Calculated properties

Crystal, Space group, System, Functional, Result, lab value
RuAu₂O₅, "Pmmm, No. 47", -, r2SCAN, density 8.60 g/cc; energy relative to the most stable decomposition products 168 meV per atom; cohesion energy 3.79 eV/atom; electronic DOS g(E_F) 0.34 per eV per atom, -
MnInO₅As, "P2₁/c, No. 14", -, r2SCAN+U+rVV10, density 5.63 g/cc; energy relative to the most stable decomposition products 20 meV per atom, -
SnMn₃VTi, "P3m1, No. 156", -, PBEsol, density 8.10 g/cc; energy relative to the most stable decomposition products 93 meV per atom; electronic DOS g(E_F) 0.43 per eV per atom, -
V₂PO₄F, "I4₁/amd, No. 141", -, r2SCAN+U, density 3.77 g/cc; energy relative to the most stable decomposition products 2 meV per atom, -
RuCrBa₂O₆, "P3̄m1, No. 164", -, r2SCAN, density 6.69 g/cc; energy relative to the most stable decomposition products -24 meV per atom; cohesion energy 5.50 eV/atom, -
SnMo₂SrAs₆, "P1̄, No. 2", -, r2SCAN, density 6.54 g/cc; energy relative to the most stable decomposition products 64 meV per atom; cohesion energy 3.75 eV/atom; electronic DOS g(E_F) 0.27 per eV per atom, -
LiMn2Pd3, Pmmm, -, r2SCAN, density 8.39 g/cc; energy relative to the most stable decomposition products 10 meV per atom; cohesion energy 3.88 eV/atom; electronic DOS g(E_F) 0.25 per eV per atom, -
AlScMnYO₆, "P31m, No. 157", -, r2SCAN, density 4.60 g/cc; energy relative to the most stable decomposition products 47 meV per atom; cohesion energy 6.48 eV/atom, -
Ru7C, R-3m, -, r2SCAN, density 11.66 g/cc; energy relative to the most stable decomposition products 82 meV per atom; cohesion energy 6.38 eV/atom; electronic DOS g(E_F) 0.68 per eV per atom, -
Ir₇Mn₁₃, "P4/m, No. 83", -, r2SCAN, density 12.33 g/cc; energy relative to the most stable decomposition products -6 meV per atom; cohesion energy 5.00 eV/atom; electronic DOS g(E_F) 0.46 per eV per atom, -
Mn₂O₃, "Pbcn, No. 60", -, r2SCAN+U, density 5.22 g/cc; energy relative to the most stable decomposition products 68 meV per atom, "Mn2O3 (bixbyite, Tl2O3 type, Ia-3): density = 5.032 g/cm³ (298 K, X-ray density)"
CoMoN2, P63/mmc, no spin, r2SCAN, density 8.48 g/cc; cohesion energy 5.23 eV/atom; electronic DOS g(E_F) 0.483 per eV per atom, -
InAg₂As, "Pmm2, No. 25", -, r2SCAN+rVV10, density 7.46 g/cc; energy relative to the most stable decomposition products 134 meV per atom; cohesion energy 3.06 eV/atom; electronic DOS g(E_F) 0.22 per eV per atom, -
Zn₅Au₃La, "P6₃/m, No. 176", -, r2SCAN, density 10.68 g/cc; energy relative to the most stable decomposition products 7 meV per atom; cohesion energy 2.85 eV/atom; electronic DOS g(E_F) 0.41 per eV per atom, -
RuCaSb₂Te₆, "Pmn2₁, No. 31", -, r2SCAN, density 6.13 g/cc; energy relative to the most stable decomposition products 79 meV per atom; cohesion energy 3.20 eV/atom; electronic DOS g(E_F) 0.12 per eV per atom, -
Hf8CrB18, R-3m, -, r2SCAN, density 10.58 g/cc; energy relative to the most stable decomposition products 32 meV per atom; cohesion energy 7.10 eV/atom; electronic DOS g(E_F) 0.18 per eV per atom, -